- Al2PtPd in P4/mmm: PET-OMat-S (machine-learned potential) lowest q = 0 optical phonon frequency ν_opt (minus sign if imaginary) 69.38 1/cm